First-principles data

orthorhombic Ti₃GaC (space group Cmcm) by r²SCAN → density of states at the Fermi level 0.63 per eV per atom
Zr3Fe2Si3 (space group Cmcm) by r²SCAN → density of states at the Fermi level 0.41 per eV per atom
cubic Sc₆ZrS₈ (space group Fm3̄m) by r²SCAN → density of states at the Fermi level 0.48 per eV per atom
orthorhombic Ca₃LaS₄ (space group Cmmm) by r²SCAN → density of states at the Fermi level 0.25 per eV per atom